Calculated properties

crystal; symmetry; case; theory; remark; result
the reaction Al(N(CH3)2)(Cp)* → Al(N(CH3)2)* + (Cp)* on Al/Cu-terminated θ-CuAl2(101); -; -; r²SCAN+rVV10//rev-vdW-DF2; this method puts whole depositions too far uphill; surface reaction energy ΔE, each adsorbate in its own cell 0.13 eV
O-vacancy center plus extra H in the near-interface region of the HfO2/Si(001) structure; -; 2.7 Å into amorphous HfO2 from interface 1, the upper Si(001) face against HfO2; HISS; "one site in one model; a nearby site is lower; a lower state of another sort isn't counted; not checked against measurements"; binding energy with respect to atomic H (positive = exothermic binding), q = +1 → +1 3.67 eV
m-ZrO2; -; Se at the O position, O site surrounded by 3 Zr atoms averaging 2.09 Å away, m_tot(q = +3) = 1 μB, m_tot(q = +2) = 0 μB; DD-r²SCAN; "it has rearranged away from the named sites; one charge is never the lowest (negative U); the host also self-traps holes; such barriers missed their lab check, and real ones can be far lower"; "classical hole-capture energy barrier from the crossing of the configuration-coordinate curves, initial charge +2 0.17 eV; Marcus barrier for hole capture in charge state +2 0.11 eV"
amorphous indium zinc oxide with an atomic In:Zn ratio of 2:1; -; "O atom (bonded to 3 In and 1 Zn; 2.86 Å from the defect) at an O vacancy (charge +2; the missing O was bonded to 2 In and 1 Zn; nearest metals Zn at 1.5 Å, In at 2.1 Å, Zn at 2.7 Å, In at 2.9 Å and Zn at 3.1 Å)"; r²SCAN; "not checked against measurements; a learned potential made the glass; without the cell's charged background, about 0.2 eV higher per unit of positive charge; with the core hole its sign may differ"; "O 1s binding energy shift in the initial-state approximation, relative to the O mean in the pristine film -0.41 eV; ΔEB(O 1s, initial state) with respect to the same site in the defect-free cell -0.06 eV"
cubic Y2O3; Ia-3; Al–Ge complex (Al_Y–Ge_Y), charge 0, spin 1/2, on the Y site with 6 O at a mean 2.28 Å and the Y site with 6 O at a mean 2.28 Å, about C1 symmetry, nucleus: Al with 4 O at 1.82 to 1.89 Å, part of the defect, 3.87 Å from the atom with the most spin; PBEsol on HSE06 geometries; this charge is never the stable one; "²⁷Al CQ -5.36 MHz; spin density integrated over the atom's Voronoi cell 0.001 electrons"
α-cristobalite SiO2(101) with a single-silanol density of 4.9 nm⁻²; -; "band of the O-H stretch of hydrogen-bonded OH bonded to Si (the lower in wavenumber of 2 such; one mode per cell) at the reacting site after the step O-H* + SiMe3(NC4H8) → O-SiMe2(NC4H8)* + CH4, simulation cell of 1.6 nm²"; GGA-PBEsol; the product may have lower forms; mean internuclear distance r of the bonds taking part in the stretch 1.091 Å
initially clean W(110) with 7.1 H atoms added per nm²; -; recoil ejection of WH from the surface, outward-normal kick to the whole WH group incl. shared ligands, 10 W-W, 2 W-H and 2 H-W bonds to the surface, W 1.07 Å below the highest atom, 0.85 nm² cell, 0 K; PBEsol on r²SCAN geometries; the same calculation in r2SCAN missed its lab check on differences between elements' cohesive energies; neutral WH removal energy at frozen geometry 11.79 eV
vacant O site near the amorphous HfO2/monolayer WSe2 interface; -; distance to interface 1 = 2.0 Å, in a-HfO2, Hf coordination number 3; HSE06+D3(BJ); "one site in one model; one charge is only metastable; the defect moves or rebonds away from this site; includes a wider rearrangement of the stack; a lower structure may be missing; this method missed its lab check; includes rebonding"; ΔQ between the relaxed geometries of charge states +2 and 0 22.5 amu^½ Å
Ga2O3 in the amorphous phase; -; "Ga atom (bonded to 4 O; 3.21 Å from the defect) at an O vacancy with one H 2.1 Å away (charge -1; as H on metal; the missing O was bonded to 3 Ga; the metals nearest to the vacant site are Ga at 1.4 Å, Ga at 1.6 Å, Ga at 2.2 Å, Ga at 3.2 Å and Ga at 3.6 Å)"; r²SCAN; "such values missed their lab check; a learned potential made the glass; metals trap two of the electrons"; "C_Q(⁷¹Ga) 11.4 MHz; asymmetry parameter η of the electric field gradient tensor 0.61"
reconstructed clean β-Si3N4(0001); -; one impact of a neutral 50 eV Ar atom, incident along the surface normal, impact point 0.1 Å from the centre of the widest gap among the topmost atoms, path 0.24 Å from N at 1.7 Å below the top and 1.54 Å from Si at 1.9 Å below the top, substrate at 0 K; r²SCAN molecular dynamics; "the slab is thin for this impact; one trajectory, not a mean"; Ar projectile depth at deepest penetration (from the topmost host atom, positive downward) 3.38 Å
zircon-type HfSiO4; -; P–Ti complex (P_Si–Ti_Hf), charge 0, spin 1/2, about C2v symmetry, nucleus: Si with 4 O at 1.63 Å, 3.5 Å from the atom with the most spin, mean of 2 alike; DD-PBE0 on HSE06 geometries; -; spin density integrated over the atom's Voronoi cell 0.001 electrons
zircon (ZrSiO4); -; vanadium at the Si position; r²SCAN with HSE06 band edges; "a further charge may be stable; a charge may not be stable; the carriers may be the host's own; this method missed its lab check"; lowest value of q among the stable charge states -2 e
RuTi; Pm-3m; Na at the Ru position; RPBE on r²SCAN geometries; not checked against measurements; solution energy of Na relative to bulk Na and bulk Ru 4.05 eV
hydroxylated α-phase Al2O3(0001) at 15.3 bridging OH per nm²; -; reaction O-H* + Si(NMe2)4 → O-Si(NMe2)3* + HNMe2 (first ligand exchange), simulation cell of area 1.37 nm²; r²SCAN+rVV10; -; "ZPE correction to the activation energy relative to the adsorbed state 0.02 eV; ZPE(TS) − ZPE(separated reactants) 0.01 eV; vibrational zero-point contribution to the adsorption energy ΔE_ads in the pre-reaction complex 0.00 eV; zero-point energy correction to the reaction energy (separated reactants to separated products) -0.05 eV"
rutile GeO2; -; W at the Ge position, q = +1, 1 unpaired spin; GGA-PBEsol; -; "on-site IFC of W (softest axis) 31.9 eV/Å²; intermediate principal on-site spring constant k_mid of tungsten 34.3 eV/Å²; maximum principal value of the onsite force-constant tensor Φii of the tungsten atom 53.3 eV/Å²"
gaseous SnCl4(PMe3); -; name: tetrachloro(trimethylphosphine)tin; G0W0@ωB97X-D3(BJ)//ωB97X-D3(BJ); not checked against measurements; "binding energy of occupied level 8, counted from the highest, with levels of like energy grouped 14.9 eV; binding energy of occupied level 9, counted from the highest, with levels of like energy grouped 15.4 eV; binding energy of occupied level 10, counted from the highest, with levels of like energy grouped 16.1 eV; binding energy of occupied level 11, counted from the highest, with levels of like energy grouped 16.1 eV; binding energy of occupied level 12, counted from the highest, with levels of like energy grouped 16.8 eV; binding energy of occupied level 13, counted from the highest, with levels of like energy grouped 19.2 eV"
Si; -; Al–Ga complex (Al_Si–Ga_Si), total magnetic moment 1 μB for q = -1 and 0 μB for q = -2; r²SCAN + one-dimensional multiphonon theory with HSE06 coupling; "the pair isn't bound at some charges; such values missed their lab check badly, and real capture can be far faster"; direct NMP electron capture cross section, 300 K, charge state -1 1.6e-18 cm²
amorphous 2:3:1 indium-gallium-zinc oxide; -; "Ga atom (neighbours O at 1.80, 1.88 and 1.92 Å; H at 1.63 Å; nearest metal In at 2.97 Å; 1.63 Å from the defect) at interstitial H (charge -1; as H on metal; nearest metals Ga at 1.6 Å, In at 2.0 Å, Zn at 3.0 Å, Ga at 3.1 Å and In at 3.5 Å)"; LAK ΔSCF on r²SCAN geometries; "not checked against measurements; a learned potential made the glass; usually not the lowest form at this charge; includes a lasting rearrangement of the glass; without the cell's charged background, about 0.2 eV higher per unit of positive charge"; Ga 2p BE shift vs. mean Ga BE of the defect-free film -0.48 eV
bare monoclinic HfO2(-111); -; reaction ZnEt2 → ZnEt* + Et* (dissociative adsorption), 1.31 nm² cell; transition-state theory on r²SCAN+rVV10; "this method missed its lab check on barriers; a higher saddle may lie on the way; a lower path may exist"; "log10 k for the surface reaction of the adsorbed reactant (k in s⁻¹, 100 °C) 2.5; log10 k for the surface reaction of the adsorbed reactant (k in s⁻¹, 200 °C) 4.6; log10 k for the surface reaction of the adsorbed reactant (k in s⁻¹, 300 °C) 6.0; log10 k for the surface reaction of the adsorbed reactant (k in s⁻¹, 400 °C) 6.9"
amorphous indium zinc oxide with an atomic In:Zn ratio of 5:1; -; "O atom (bonded to 3 In and 1 Zn; 2.69 Å from the defect) at two interstitial H from a split H2 (charge 0; as one H on metal and a hydroxyl; the metals nearest to either H are In at 1.8 Å, Zn at 2.3 Å, Zn at 2.4 Å, In at 2.8 Å and In at 2.8 Å)"; HSE06 on r²SCAN geometries; "such values missed their lab check; a learned potential made the glass; the sign means little, as η is near 1"; electric quadrupole coupling constant C_Q of the O-17 nucleus -2.62 MHz
amorphous 1:4:1 indium-gallium-zinc oxide; -; Zn atom (bonded to 5 O at 1.95 to 2.42 Å), melt-quench model no. 6, without defects; HSE06 on r²SCAN geometries; "such values missed their lab check; a learned potential made the glass"; nuclear quadrupole coupling constant C_Q of ⁶⁷Zn 20.7 MHz
wurtzite AlN; P63mc; interstitial Au, charge +1, no free-carrier scattering, 1e20 defects/cm³, averaged over directions; HSE06 (partly with r²SCAN force constants) + T-matrix and Boltzmann transport; "the same calculation in r2SCAN missed its lab check on dopants that give free carriers; the defect's scattering is probably a little low; rough, as an atom is too loosely held to be harmonic"; "loss of lattice thermal conductivity (LTC) at 300 K 75 %; excess thermal resistivity at 300 K 8.7 m K/kW"
clean GaAs(110); -; "etch step (*As)2(*AsCl)GaCl → the surface without it + GaCl(g) (GaCl leaving; once the site has reacted with 1 Cl2), in-plane cell area of 1.35 nm²"; rev-vdW-DF2//r²SCAN+rVV10; "not checked against measurements; it's only for a move to another site"; ΔE_rxn to the adsorbed (pre-desorption) products 1.14 eV
[SnI(H2O)5]⁺ dissolved in water; -; pentagonal pyramidal, singlet; B3LYP-D4/C-PCM with no outer waters; a structure keeps a stray imaginary mode; "d(O–H) of the most positively charged hydrogen 0.972 Å; zero-point vibrational energy (ZPVE) 311.6 kJ/mol; coordination number of the Sn center 6"